Simulation summary

Mg substituting for Si at the (211) twin boundary in C11b WSi2, most stable site, one solute atom per 0.85 nm²
functional: r2SCAN
shortest Mg-Si distance from the solute: 2.55 Å
shortest Mg-W distance from the solute: 2.76 Å
Bader charge of the Mg solute: 1.61 e
Voronoi volume of the Mg solute: 15.8 Å³